Computed values

At the LDA level, Bi2GeSe2Te2 in Imm2, #44 (remark: doubtful: it includes the strain energy of another functional's geometry) shows an E_form of -0.09 eV/atom. At the PBE level, HfWO4 in Pmn21 shows a volume per atom of 12.2 Å³/atom. At the PBE level, H2NaO2Rb in Pm, #6 (+1% isotropic strain within the (001) plane) shows an εzz (z normal to the (001) plane) of -0.492 %. At the PBE level, CGe2Si7 in R3m, #160 (remark: doubtful) shows a D(E) averaged from about 0.2 eV below to about 0.2 eV above EF of 0.069 states/eV per atom.